{"formula": "hexagonal CoIrMn2Ge2", "sg": "P-6m2, no. 187", "case": "(0001) biaxial strain, ε = +2%", "xc": "DFT (LDA)", "magnetic moment [μB per atom]": 1.0}